Calculated properties

| compound | space group | method | calculated band gap [eV] | observed |
|---|---|---|---|---|
| AcPtSb | F-43m | HSE | 0.1 | - |
| NaTaTeO6 | P21 | HSE | 4.1 | - |
| LuMoO4(OH) | P21/c | DD-r2SCANH with spin-orbit coupling | 6.0 | - |
| Ba2SrWO6 | R-3 | HSE | 4.5 | - |
| Al3BC | P63/mmc | GW (G₀W₀@r2SCAN) | 1.1 | - |
| NbV2N | C2221 | GGA-PBEsol | 0.0 | - |
| strontium tantalum oxynitride | P-1 | HSE | 4.7 | SrTaO2N (I4/mcm): optical gap 2.1 eV (powder, diffuse reflectance onset) |
| Li5FeN3 | Cc | r²SCAN | 0.0 | - |
| technetium(VI) fluoride | R-3m | r2SCAN+rVV10 | 0.4 | - |
| Ni2SiAs | P21/m | GGA-PBE | 0.0 | - |
| MgVH4 | P4/mmm | r²SCAN | 0.0 | - |
| Ac4BiO4Br | C2/m | r2SCANh | 0.4 | - |